## C₅FeTe₅ in C2/c, No. 15
rVV10 results
heat of formation: 1.3 eV/atom

## Hf₂MnFe₃ in R-3m, No. 166
PET-OMat-S (machine-learned potential) results
heat of formation: -0.3 eV/atom

## Fe₃Pb₄ in C2/m, No. 12, on the lattice of Fe3Sn4
PBEsol results
magnetic moment: 0.0 μ_B/atom

## Pt₅SnSb in P4/mmm, No. 123
r²SCAN results
density of electronic states g(E) within roughly 0.2 eV on either side of the Fermi level: 0.404 states/eV per atom

## Mn₅Ru in Amm2, No. 38
HSE06 results
remark: doubtful: it relaxed to a cell whose proportions differ from the given one's by over 8%
density of electronic states g(E) within roughly 0.2 eV on either side of the Fermi level: 0.831 states/eV per atom

## Ga₂AlN₂P in Imm2, No. 44
r²SCAN results
a-axis length: 3.396 Å
unit-cell edge length b: 10.14 Å
cell length c: 4.792 Å
density ρ: 4.538 g cm⁻³
average nearest-neighbor distance: 1.989 Å

## TiNb₄ in Fmmm, No. 69
PBEsol results
density of electronic states g(E) within roughly 0.2 eV on either side of the Fermi level: 1.566 states/eV per atom

## C4H6N6O3 in C2/c, -1.2% biaxial strain in the (001) plane
HISS results
theoretical direct gap E_g,dir: 3.835 eV

## NbCoNO in P4/nmm, No. 129
r²SCAN results
density ρ: 8.088 g cm⁻³
average nearest-neighbor distance: 2.090 Å
a-axis length: 3.274 Å
cell length c: 6.965 Å
average Co-site bond length (8 nearest neighbors): 2.191 Å

## Ir₁₂Co₂Ru in I4/m, No. 87
LDA results
magnetic moment: 0.2 μ_B/atom

## LaMnNP in P4/nmm, No. 129, spins alternating (001) planes
HSE06 results
theoretical energy gap: 0.0 eV

## NiAgGa₄ in P4/mmm, No. 123
BEEF-vdW results
theoretical energy gap: 0.0 eV

## KF₅ in I4₁/amd, No. 141
optB88-vdW results
volume per atom: 15 Å^3/atom

## Nb₅Sn in Cmmm, No. 65
PET-MAD-S 1.6 (machine-learned potential) results
heat of formation: -0.1 eV/atom

## NiCu₄Ag₄ in I4/mmm, No. 139
PET-OMat-S (machine-learned potential) results
heat of formation: 0.1 eV/atom

## Cr₃Hf₂Ta₃C₈ in P2/m, No. 10, +1.5% uniaxial strain along [001]
PBEsol results
max. atomic spin moment m_s: 1.652 μ_B
uniaxial stress (tension positive): 6.496 GPa

## MgAl2SnO6 in P-3m1, at 3 GPa
r2SCAN+D3(BJ) results
median photon energy of the optical transitions: 10.84 eV

## Cd₃BN₃ in P4/mmm, No. 123
OFR2 results
volume per atom: 13 Å^3/atom

## LiAgBa₂Te₂F₂ in P-4m2, No. 115
PBEsol results
density ρ: 5.950 g cm⁻³
average nearest-neighbor distance: 2.726 Å
a-axis length: 4.474 Å
cell length c: 9.520 Å
average Ba-site bond length (4 nearest neighbors): 2.642 Å

## Ti₆MnCo in I4/mmm, No. 139
SevenNet-0 (machine-learned potential) results
volume per atom: 16 Å^3/atom

## MgCd₂Te₃ in C222, No. 21, C222 order with 13% unlike pairs
r²SCAN results
heat of formation: -0.6 eV/atom

## HfPdNi₂Si₄ in Pm, No. 6
mBEEF results
remark: doubtful: it includes the strain energy of another functional's geometry
heat of formation: -0.4 eV/atom

## Pd2NiSi4 in C2/m, -0.8% uniaxial strain along [100]
HSE06 results
density of electronic states g(E) within roughly 0.2 eV on either side of the Fermi level: 0.265 states/eV per atom
strain energy: 0.340 meV per atom
uniaxial stress (tension positive): -0.770 GPa

## TaV₂MoO₆ in R3, No. 146
r²SCAN results
density of electronic states g(E) within roughly 0.2 eV on either side of the Fermi level: 0.408 states/eV per atom
spin polarisation of the electronic states near the Fermi level: -11.72 %
max. atomic spin moment m_s: 1.845 μ_B